First-principles data

formula & system & theory & shortest Sn-Sn distance in the cluster [Å] & distance to the nearest surface H atom [Å] & cluster charge by Bader (QTAIM) partitioning [e] & sum of the Hirshfeld spin moments of the cluster atoms [Bohr magnetons] & cluster/support interaction energy with the isolated cluster kept at its adsorbed geometry (positive for attraction) [eV] \\
\hline
Sn_3/CH₃–Si(111) (one CH₃ on each top-layer Si atom) & lowest in energy among the heaped or upright isomers & r2SCAN+rVV10 & 2.83 & 3.24 & 0.04 & 1.9 & 0.33 \\